Mn3As2 [No. 12], (20-1) surface plane
functional: DFT-r2SCAN
surface energy: 0.79 J m⁻²

antiperovskite PbSr3O [No. 221], (210) surface plane
functional: r2SCAN+rVV10
surface energy: 0.98 J m⁻²

PtCo8 [No. 139], (301) surface plane
functional: r2SCAN+rVV10
surface energy: 2.52 J m⁻²

Cd3PdRb [No. 74], (101) surface plane
functional: r2SCAN+rVV10
surface energy: 0.56 J m⁻²

Ga4GeSb2Te [I-42m], (211) surface
functional: r2SCAN+rVV10
surface energy: 0.77 J m⁻²

NiTh2P2 [No. 194], (10-12) surface plane, NM calculation
functional: DFT-r2SCAN
surface energy: 1.48 J m⁻²

Ge2SiS6 [Ibam], (100) surface
functional: DFT-r2SCAN
surface energy: 0.32 J m⁻²

Y2NiIr3 [R-3m], (02-21) surface, no spin
functional: DFT-r2SCAN
surface energy: 2.08 J m⁻²

Ga4Pd6Sr [No. 187], (20-21) surface plane
functional: DFT-r2SCAN
surface energy: 1.16 J m⁻²

HgSc3O [No. 221], (100) surface plane
functional: DFT-r2SCAN
surface energy: 1.43 J m⁻²

Pd7Mn3 [No. 12], (310) surface plane
functional: DFT-r2SCAN
surface energy: 1.69 J m⁻²

RhSe2Cl7 [P21/c], (12-1) surface
functional: r2SCAN+rVV10
surface energy: 0.15 J m⁻²

Ga4Rh2Sc5 [No. 55], (130) surface plane
functional: DFT-r2SCAN
surface energy: 1.57 J m⁻²

Ga31BiO48 [No. 1], (101) surface plane
functional: DFT-r2SCAN
surface energy: 1.10 J m⁻²

PdSi64 [No. 215], (211) surface plane
functional: DFT-r2SCAN
remark: may be polar
surface energy: 1.53 J m⁻²

rock salt CrN [No. 225], (311) surface plane
functional: r2SCAN+U
surface energy: 3.02 J m⁻²

MgBa2SeO6 [No. 225], (311) surface plane
functional: DFT-r2SCAN
surface energy: 0.97 J m⁻²

SnIr2Dy2 [No. 127], (110) surface plane
functional: DFT-r2SCAN
remark: perhaps lowered by a distortion
surface energy: 1.33 J m⁻²

Sc2Ba2O5 [No. 55], (010) surface plane
functional: r2SCAN+rVV10
surface energy: 0.94 J m⁻²

GaCo4Fe7 [No. 2], (1-20) surface plane
functional: DFT-r2SCAN
surface energy: 2.39 J m⁻²

Ni15VGe4 [No. 123], (001) surface plane, NM calculation
functional: DFT-r2SCAN
surface energy: 2.16 J m⁻²

Mg2GeN2 [P42/mbc], (001) surface
functional: DFT-r2SCAN
surface energy: 0.90 J m⁻²

CuLa16Si11 [No. 81], (100) surface plane
functional: DFT-r2SCAN
surface energy: 0.91 J m⁻²

L12 Rh3Ta, (111) surface plane
functional: DFT-r2SCAN
surface energy: 2.61 J m⁻²

GeSb3Se6 [R3], (0001) surface
functional: DFT-r2SCAN
surface energy: 0.10 J m⁻²

Zn3Ba2Si [No. 69], (110) surface plane
functional: DFT-r2SCAN
surface energy: 0.62 J m⁻²

RhTa [No. 123], (112) surface plane
functional: DFT-PBEsol
surface energy: 2.82 J m⁻²

RuCoNb [No. 107], (116) surface plane
functional: DFT-r2SCAN
surface energy: 2.64 J m⁻²

Sc2TcSi2 [P4/mbm], (221) surface
functional: DFT-r2SCAN
surface energy: 2.03 J m⁻²

BaPd2As2 [I4/mmm], (112) surface
functional: DFT-r2SCAN
surface energy: 0.74 J m⁻²

Sn7Ti3O20 [No. 65], (110) surface plane
functional: DFT-r2SCAN
surface energy: 1.29 J m⁻²

InPd4Sb [No. 62], (011) surface plane
functional: DFT-r2SCAN
surface energy: 1.03 J m⁻²